At the r²SCAN level, olivine-type LiMgAsO4 (100) (Mg-terminated, with 2 O beneath) shows a surface energy of 1.23 J/m2.
At the r²SCAN level, half-Heusler MnPtSn (110) [No. 216] (MnPtSn-terminated, with MnPtSn beneath) shows a surface energy of 1.18 J/m2.
At the r²SCAN level, tetragonal spinel LiZnNbO4 (100) [No. 95] (terminated by half a plane of Li, with 2 O beneath) shows a surface energy of 0.79 J/m2.
According to r²SCAN, tetragonal BaCuTeF (102) [No. 129] (CuF-terminated, with BaTe beneath) has a surface energy of 0.35 J/m2.
According to r²SCAN, orthorhombic Cs2TeO4 (101) [No. 62] (terminated by 2 O, with Cs beneath) has a surface energy of 0.22 J/m2.
According to r²SCAN, the (110) surface of pyrite-type OsS2 [Pa-3] (ending in S over Os2S2) has a surface energy of 1.80 J/m2.
According to r²SCAN, the (100) surface of pyrite-type PtSb2 [Pa-3] (ending in Sb over Pt) has a surface energy of 0.84 J/m2.
At the r²SCAN level, the (101) surface of HoCoGa [Pnma] (ending in Ho over Ga) shows a surface energy of 1.22 J/m2.